First-principles data

compound, symmetry, method, net moment [μB per atom]
H₄Mg₂Ru, Cmcm, r²SCAN+rVV10, 0.00